DFT results

[DFT-LDA] SiGe3 [P3m1]: volume = 21 Å³ per atom
[PET-MAD-S 1.6 (machine-learned potential)] Cu2NI [I-4m2]: volume = 20 Å³ per atom
[PBE+D3(BJ)] Cd4S3Se [P3m1]: volume = 26 Å³ per atom
[DFT (PBE)] BiMgYSb [P4/nmm]: volume = 27 Å³ per atom
[PBEsol+U] AlCuAsCl [R3m], ε_biax = -2.4% in the (0001) plane: volume = 21 Å³ per atom
[MACE-MPA-0 (machine-learned potential)] TiHfPb2O6 [Pmm2], +0.75% uniaxial strain parallel to [010]: volume = 14 Å³ per atom
[SevenNet-l3i5 (machine-learned potential)] Hf2LaKO6 [Amm2]: volume = 14 Å³ per atom
[DFT (PBE)] SrBaF2Cl2 [Imma]: volume = 22 Å³ per atom
[DFT (PBE)] BST 50/50 (BaSrTi2O6) [Fm-3m], ε_biax = +1.5% in the (001) plane: volume = 13 Å³ per atom
[r2SCAN meta-GGA] NbTa3N4 [Pmm2]: volume = 11 Å³ per atom
[DFT-LDA] Ta2NiS5 [Cmcm], -0.5% biaxial strain in the (010) plane: volume = 18 Å³ per atom
[rigid-ion Morse (force field)] Mg2SnGeO6 [R3]: volume = 11 Å³ per atom